First-principles data

- interstitial C at the metastable form of the coincidence interface of RuAl(110) with O-terminated α-quartz SiO2(0001), minimum-energy site, areal solute density 1/1.26 nm⁻², commensurate 10:6 surface cells, θ = 0°, ε(SiO2) = 1.1%, -1%: DFT-r2SCAN (remark: an idealized interface, with no sites tried inside the SiO2; the partner has distorted; the clean interface may be only metastable; the host has moments that may be an artifact; the interface was relaxed in a higher electronic state) shortest C-Ru distance from the solute 1.87 Å, shortest C-Al distance from the solute 1.95 Å, QTAIM charge of the C solute -1.13 e, Voronoi volume of the C solute 12.4 Å^3